## C$_4$VWZr$_2$ (No. 160)
DFT-PBEsol results
compression modulus: 287 GPa

## Ta2Ru3Co3 (P4mm), neutral Ru vacancy (next to 4 Co, 4 Ru and 4 Ta), 32-atom cell
DFT-HSE06 results
density of electronic states g(E) within roughly 0.4 eV on either side of the Fermi level: 0.617 states/eV per atom